With DFT-r2SCAN, we obtain for orthorhombic Ga2MoO6 (Pbcn, No. 60) a density of 6.01 g/cm³, an energy above competing phases of 55 meV/atom and a cohesive energy of 5.18 eV/atom. Calculations on monoclinic CsKBiS2 (Pc, No. 7) with r2SCAN+rVV10 yield a density of 4.08 g/cm³, an energy above competing phases of 82 meV/atom and a cohesive energy of 3.08 eV/atom. Calculations on trigonal Ca2Bi2O7 (P3121, No. 152) with DFT-r2SCAN yield a density of 6.54 g/cm³, an energy above competing phases of -24 meV/atom and a cohesive energy of 4.47 eV/atom. Calculations on tetragonal LaPaO4 (I41/amd, No. 141) with DFT-PBEsol yield a density of 8.76 g/cm³ and an energy above competing phases of 30 meV/atom. With r2SCAN+rVV10, we obtain for triclinic Y6Mg3O2N2Se6F2 (P-1, No. 2) a density of 5.06 g/cm³, an energy above competing phases of 7 meV/atom and a cohesive energy of 5.65 eV/atom. Calculations on La6Ni10Br (Cmmm) with DFT-r2SCAN yield a density of 7.05 g/cm³, an energy above competing phases of 66 meV/atom, a cohesive energy of 4.59 eV/atom and a states at Fermi level of 0.59 per eV per atom. Calculations on monoclinic Zn5Si28P4 (P2/m, No. 10) with r2SCAN+rVV10 yield a density of 2.64 g/cm³, an energy above competing phases of 77 meV/atom and a cohesive energy of 4.26 eV/atom. With r2SCAN+rVV10, we obtain for trigonal Sn2GeS6 (P-31m, No. 162) a density of 4.19 g/cm³, an energy above competing phases of 53 meV/atom and a cohesive energy of 3.70 eV/atom. With r2SCAN+rVV10, we obtain for rhombohedral RaTiO3 (R3m, No. 160) a density of 7.83 g/cm³ and a cohesive energy of 6.40 eV/atom. With DFT-r2SCAN, we obtain for luzonite-type InGa3N4 a density of 6.39 g/cm³, an energy above competing phases of 55 meV/atom and a cohesive energy of 4.22 eV/atom. With DFT-r2SCAN, we obtain for orthorhombic Ti4V2NiPd (Pmmm, No. 47) a density of 6.47 g/cm³, an energy above competing phases of 67 meV/atom, a cohesive energy of 4.82 eV/atom and a states at Fermi level of 1.07 per eV per atom. With DFT-PBEsol, we obtain for hexagonal Zr2Ta2C3As (P63/mmc, No. 194) a density of 10.25 g/cm³, an energy above competing phases of 87 meV/atom and a states at Fermi level of 0.51 per eV per atom.